First-principles data

An F atom (in CF2; bonded to C; one of 2 alike) of reacted CF2 (inserted into a surface Si-O bond) on F-terminated amorphous SiO2 (4.1 F nm⁻²) (coverage 0.69 per nm²) was studied in PBEsol ΔSCF on r2SCAN+rVV10 geometries (remark: not checked against measurements; one small patch, and a learned potential made the glass; the surface is metastable, as it has a lower form; other products may be lower), where its F 1s core-electron binding energy shift (ΔCEBE) relative to F bound to C in an isolated CF2 molecule equals -2.71 eV.
Within B2GP-PLYP-D3(BJ)//ωB97X-D3(BJ), the gas-phase dissociative electron attachment e⁻ + Cu(dmae)2 → Cu(dmae) + dmae⁻ (dmae: 2-dimethylaminoethoxo) (remark: not checked against measurements) is found to have a thermodynamic threshold (T = 0 K) of 1.45 eV.
B on Ga's site next to Mn on Ga's site in wurtzite GaN in P63mc (charge +1, spin 3/2, about C1 symmetry, nucleus: Ga with 4 N at 1.93 to 2.01 Å, 3.17 Å from the atom with the most spin) was studied in HSE06 (remark: the isotropic part lacks core polarization), where its smallest-magnitude principal value of the ⁶⁹Ga hyperfine tensor equals 18.7 MHz, its gallium-69 hyperfine parameter along the principal axis of second-strongest coupling equals 18.9 MHz and its principal value of A(⁶⁹Ga) with the greatest magnitude equals 22.1 MHz.
Within harmonic transition-state theory on optB88-vdW//rev-vdW-DF2, the reaction SiH3Cl* → SiH2Cl* + H* on Ni/Si-terminated NiSi(111) precovered with 2.6 PF3 per nm² (1.16 nm² cell) (remark: the same calculation in rev-vdW-DF2 missed its lab check on clean surfaces' barriers) is found to have a log10 of the reverse reaction rate per site in s⁻¹ at unit coverages and 300 °C of -3.1 and a log10 of the reactive sticking probability at 300 °C, assuming no blocking by the layer of -4.3.
A surface F atom (bonded to Si, and to Al of the adsorbate; level with the adsorbate-free surface's top heavy atom) beside intact adsorbed AlCl3 on β-Si3N4(0001) with 6.0 F and 6.0 NH per nm² (coverage 0.67 per nm²) was studied in PBEsol ΔSCF on r2SCAN+rVV10 geometries (remark: its lab check passed, but had no case like this), where its F 1s binding energy (referenced to the vacuum level of the adsorbate-free surface, calibrated to one measured line) equals 693.30 eV.
Within r2SCAN+rVV10, the etch step (*Ge)(*Si)GeCl2 → the surface without it + GeCl2(g) (GeCl2 leaving; once the site has reacted with 1 HCl) on (100) surface of Si0.5Ge0.5 in the 2×1 reconstruction with one Cl at each end of every dimer (at the Ge that starts bonded to Cl at 2.17, Cl at 2.18, Si at 2.41 and Ge at 2.45 Å, whose 2.41 Å bond breaks, whose 2.45 Å bond breaks, 1.22 nm² cell) (remark: includes the strain of a crowded layer; its k-points omit Γ, so the gap may be too wide; one random arrangement of the alloy) is found to have an E_HOMO − E_vac of the slab before reaction of -6.32 eV, a lowest unoccupied level of the slab relative to the vacuum level before reaction of -4.79 eV, a slab HOMO energy vs. vacuum after reaction, with any gas-phase product removed of -6.31 eV and a slab LUMO energy vs. vacuum after reaction, with any gas-phase product removed of -5.62 eV.
the aqueous cleavage of the Si-O bond of the silicon oxynitride cluster model Si(NH2)2(OH)-OSiH3 by HF with H3PO4 (3 further explicit waters, etchant at 1 mol/L, its parts already together, associative path) was studied in ωB97M-V/C-PCM//B3LYP-D4 (remark: this method missed its lab check), where its ΔG(INT4) vs. separated reactants (adduct, 25 °C) equals -66.3 kJ mol⁻¹, its free-energy difference at 25 °C (fifth intermediate, an adduct, minus separated reactants) equals -54.1 kJ mol⁻¹, its relative free energy of TS6 (Si-O scission, 25 °C, isolated reactants = 0) equals -26.6 kJ mol⁻¹ and its product-complex free energy at 25 °C, referenced to the free reactants equals -68.0 kJ mol⁻¹.
The etch step CF3I(g) → CF2 (near the surface, with no covalent bond to it) + F (on 1 Si) + I (on 1 C and 1 Si) (CF3I breaking its C-I bond) on bare 4H-SiC(11-20) (1.07 nm² cell) was studied in transition-state theory on ωB97M-V//r2SCAN+rVV10 (remark: not checked against measurements), where its log10 of the rate per vacant site in s⁻¹ for barrier crossing from the gas phase, 1 Torr and 600 °C equals 3.3, its log10 of the unimolecular rate constant in s⁻¹ at 25 °C, adsorbed state to transition state equals 5.3, its log10 of the unimolecular rate constant in s⁻¹ at 250 °C, adsorbed state to transition state equals 8.2 and its log10 of the unimolecular rate constant in s⁻¹ at 600 °C, adsorbed state to transition state equals 9.9.
Within harmonic transition-state theory on rev-vdW-DF2, the elementary step AlClF* → AlCl* + F* at the Al/Ru-terminated (110) surface of RuAl (remark: this method missed its lab check on barriers) is found to have a decadic logarithm of the forward rate coefficient in s⁻¹ at 200 °C of 6.4, a decadic logarithm of the forward rate coefficient in s⁻¹ at 300 °C of 7.5, a decadic logarithm of the forward rate coefficient in s⁻¹ at 400 °C of 8.3 and a log10 of the reverse reaction rate per site in s⁻¹ at unit coverages and 300 °C of 12.4.
Within r2SCAN, the Si_Al–O_Ni pair with O off-center in Al1 Ni1 in No. 221 (CsCl type structure, 108-site supercell, 2.63 Å apart, on lattice sites 2.48 Å apart, sharing 1 host neighbour, O beside 3 Al and 1 Ni) is found to have a minimum O-Al distance of 1.80 Å and a distance of the oxygen atom from its nominal lattice position of 1.18 Å.
Within transition-state theory with Eckart tunneling on PBE0-D3(BJ)//ωB97X-D3(BJ), the gas-phase ligand exchange SiH(N(CH3)2)3 + Al(CH3)3 → SiH(CH3)(N(CH3)2)2 + Al(N(CH3)2)(CH3)2 (remark: not checked against measurements; a lower saddle may exist) is found to have a log10 of the high-pressure-limit rate constant (cm³ molecule⁻¹ s⁻¹) at 100 °C of -20.9, a log10 of the high-pressure-limit rate constant (cm³ molecule⁻¹ s⁻¹) at 200 °C of -20.0, a log10 of the high-pressure-limit rate constant (cm³ molecule⁻¹ s⁻¹) at 300 °C of -19.3 and a log10 of the high-pressure-limit rate constant (cm³ molecule⁻¹ s⁻¹) at 400 °C of -18.8.
Interstitial H paired with a S atom occupying an O lattice site (H_i–S_O) in baddeleyite-type HfO2 (on the O site with 3 Hf neighbours at a mean 2.08 Å, net spin 0 μB at charge +3 and 1 μB at charge +2) was studied in HSE06 (remark: it has rearranged away from the named sites; one charge is never the lowest (negative U); such barriers missed their lab check, and real ones can be far lower), where its Marcus barrier for electron capture in charge state +3 equals 0.11 eV.
An ordered monolayer of the thiol C11H24S (R-SH → RS* + ½ H2, R = undecyl) on bare (111)-oriented rhodium surface (4.02 molecules per nm², 1 per cell) was studied in optB88-vdW on rev-vdW-DF2 geometries (remark: this kind of calculation missed its lab check; such changes were mostly too negative; noisy by about 0.05 eV), where its WF shift vs. uncoated substrate equals -1.56 eV.
the aqueous cleavage of the Ge-O bond of Ge(OH)3-OSiH3 (a cluster model of SiGe's oxide) by OH⁻ (1 further explicit water, etchant at 1 mol/L, associative path) was studied in DLPNO-CCSD(T)/CBS//B3LYP-D4 plus ωB97M-V/SMD solvation (remark: this method missed its lab check; with so few waters the separated reactants lie too high, so the etchant seems too reactive), where its Gibbs free energy of association of the separated reactants into the reactant complex at 25 °C equals -32.3 kJ mol⁻¹, its Gibbs energy change at 25 °C on going from the separated reactants to transition state 1 (Ge-O formation accompanied by 2 H transfers) equals 9.8 kJ mol⁻¹, its Gibbs energy of the addition intermediate at 25 °C measured from the isolated reactants equals -45.8 kJ mol⁻¹, its Gibbs free energy of TS2 (Ge–O bond cleavage) relative to the separated reactants at 25 °C equals -18.7 kJ mol⁻¹ and its product-complex free energy at 25 °C, referenced to the free reactants equals -34.5 kJ mol⁻¹.
Within optB88-vdW//rev-vdW-DF2, SiH3SiHSiH3 adsorbed on the CH3-precovered Si-terminated TaSi2(10-12) surface (7.9 CH3/nm²) (1.53 nm² cell) (remark: the same calculation in rev-vdW-DF2 missed its lab check on clean surfaces; the surface itself rearranges; the layer rearranges into a higher form than its reference, and a lower one may exist; an adsorbed state may be short-lived; the layer has a lower arrangement that the search missed) is found to have a formation energy referenced to gas-phase SiH4 and H2 of 0.14 eV.
Within r2SCAN-D4//ωB97X-D3(BJ), the product complex of the gas-phase ligand exchange Ir(hfac)(CO)2 + SiH3N(CH3)2 → Ir(N(CH3)2)(CO)2 + SiH3OC(CF3)(CHC(CF3)(O)) (singlet; hfac: hexafluoroacetylacetonate) (remark: not checked against measurements) is found to have an enthalpy at 298 K with respect to the infinitely separated reactants of -24.2 kJ mol⁻¹.